Computed values

compound; space group; method; shortest Hf–Ti distance [Å]; shortest Hf–Sb distance [Å]
Hf6TiSb2; P-62m; DFT (r2SCAN); 2.68; 2.94